Calculated properties

| compound | symmetry | theory | result |
|---|---|---|---|
| monoclinic BiICl$_2$ | No. 12 | r2SCAN+rVV10 | m$_{dh}$* 1.8 m₀; 300 K effective density of valence-band states N$_V$ 6.3e+19 cm^-3; VB1–VB2 splitting 0.02 eV |
| rhombohedral Tm$_2$H$_4$S | No. 166 | r²SCAN | nearest-neighbour Tm–H distance 2.11 Å; nearest-neighbour Tm–S distance 2.79 Å |